MnPt$_{5}$ (space group Cmmm), -1% biaxial strain in the (010) plane by PBEsol → theoretical electronic band gap 0.00 eV